{"compound": "Na2InGaSe4", "space_group": "I-4", "system": "at a pressure of 0.5 GPa", "method": "PBEsol", "wavenumber of the lowest-lying optical phonon at the Brillouin zone centre (negative if imaginary) [1/cm]": 47.08}
{"compound": "Cs4KH5", "space_group": "R-3m", "method": "PBEsol", "wavenumber of the lowest-lying optical phonon at the Brillouin zone centre (negative if imaginary) [1/cm]": 26.11, "average ε∞": 3.256, "n∞ (orientational average)": 1.804, "birefringence (ne − no)": 0.007}
{"compound": "TiZn5", "space_group": "Cmmm", "system": "in the unit cell of HfZn5", "method": "PBEsol", "wavenumber of the lowest-lying optical phonon at the Brillouin zone centre (negative if imaginary) [1/cm]": 96.93}
{"compound": "TiV2Ga3", "space_group": "Cmmm", "system": "-1.2% axial strain in the [010] direction", "method": "PBEsol", "wavenumber of the lowest-lying optical phonon at the Brillouin zone centre (negative if imaginary) [1/cm]": 171.3}
{"compound": "GaAl2As3", "space_group": "I-4m2", "system": "+2.4% equibiaxial strain in (110)", "method": "r2SCAN", "wavenumber of the lowest-lying optical phonon at the Brillouin zone centre (negative if imaginary) [1/cm]": 81.46, "average κL at 300 K [W m-1 K-1]": 39.84, "phonon thermal conductivity κph in the plane normal to c at 300 K [W m-1 K-1]": 44.15, "κl,avg (300 K, no isotope scattering) [W m-1 K-1]": 40.44}
{"compound": "SnB2TiO6", "space_group": "R-3", "method": "r2SCAN", "wavenumber of the lowest-lying optical phonon at the Brillouin zone centre (negative if imaginary) [1/cm]": -81.83, "average ε∞": 5.332, "n∞ (orientational average)": 2.309, "birefringence (ne − no)": -0.055}
{"compound": "In6PSb5", "space_group": "C222", "method": "r2SCAN", "wavenumber of the lowest-lying optical phonon at the Brillouin zone centre (negative if imaginary) [1/cm]": 40.40}
{"compound": "VWMo2Si8", "space_group": "P4/mmm", "method": "HISS", "wavenumber of the lowest-lying optical phonon at the Brillouin zone centre (negative if imaginary) [1/cm]": 117.5}